Simulation summary

## LuScTa2O8 in P2, neutral Ta interstitial, 24-atom cell
PBE0 results
calculated max. energy gap near E$_{F}$: 3.449 eV
calculated gap between the highest occupied and lowest unoccupied levels: 1.763 eV
total spin moment m$_{s}$ of the cell: 1 Bohr magnetons
largest on-site spin moment: 0.284 Bohr magnetons

## ScIn$_{2}$AlO$_{6}$ in Cm, neutral In self-interstitial (In$_{\mathrm{i}}$), simulation box of 30 atoms
DFT (PBEsol) results
calculated max. energy gap near E$_{F}$: 0.647 eV
calculated gap between the highest occupied and lowest unoccupied levels: 0.000 eV

## Mg$_{5}$Zn$_{2}$O$_{7}$ in C2/m
vdW-DF-cx results
calculated max. energy gap near E$_{F}$: 3.113 eV
calculated gap between the highest occupied and lowest unoccupied levels: 3.113 eV

## cotunnite-type BaH$_{2}$, Sr on the Ba site (Sr$_{\mathrm{Ba}}$), 1 in every 8 substituted
rev-vdW-DF2 results
calculated max. energy gap near E$_{F}$: 2.804 eV
calculated gap between the highest occupied and lowest unoccupied levels: 2.804 eV

## ScInN$_{2}$ in P2/m, O on the N site (O$_{\mathrm{N}}$) (site 3 of 4), 1 in every 12 substituted
mBJ results
calculated max. energy gap near E$_{F}$: 2.235 eV
calculated gap between the highest occupied and lowest unoccupied levels: 0.000 eV

## orthorhombic tridymite (SiO2) in C2221, As substituting for O (site 2 of 3), 12.5% As
HSE06@PBE results
calculated max. energy gap near E$_{F}$: 2.102 eV
calculated gap between the highest occupied and lowest unoccupied levels: 2.079 eV
total spin moment m$_{s}$ of the cell: 1 Bohr magnetons
largest on-site spin moment: 0.329 Bohr magnetons
expt.: undoped SiO2 (phase not stated): band gap 8.6 eV (bulk)

## cotunnite (PbCl2) in Pnma, Sn substituting for Pb, 1 in 8
mBJ results
calculated max. energy gap near E$_{F}$: 4.235 eV
calculated gap between the highest occupied and lowest unoccupied levels: 4.235 eV
expt.: undoped PbCl2 (orthorhombic, Pnma): band gap 4.86 eV (5 K, from n=1 and n=2 excitons, assumed hydrogenic, exciton series)

## LiHS in Ama2, Zn on the Li site (Zn$_{\mathrm{Li}}$), 1 in every 16 substituted
DFT (PBEsol) results
calculated max. energy gap near E$_{F}$: 3.093 eV
calculated gap between the highest occupied and lowest unoccupied levels: 0.000 eV

## ScInAl2O6 in R3, neutral Al-on-In antisite, 40-atom cell
DFT (PBEsol) results
calculated max. energy gap near E$_{F}$: 3.702 eV
calculated gap between the highest occupied and lowest unoccupied levels: 3.702 eV

## InAlSb$_{2}$ in P$\bar{4}$m2
PBE0 results
calculated max. energy gap near E$_{F}$: 2.160 eV
calculated gap between the highest occupied and lowest unoccupied levels: 2.160 eV

## W$_{4}$SSe$_{7}$ in P3m1, neutral S self-interstitial (S$_{\mathrm{i}}$), simulation box of 36 atoms
DFT-LDA results
calculated max. energy gap near E$_{F}$: 0.391 eV
calculated gap between the highest occupied and lowest unoccupied levels: 0.391 eV

## alpha-Hg$_{3}$S$_{2}$Cl$_{2}$, As on the S site (As$_{\mathrm{S}}$), 1 in every 8 substituted
DFT (PBEsol) results
calculated max. energy gap near E$_{F}$: 1.010 eV
calculated gap between the highest occupied and lowest unoccupied levels: 0.306 eV
expt.: undoped Hg3S2Cl2 (I213): band gap 2.56 eV (indirect)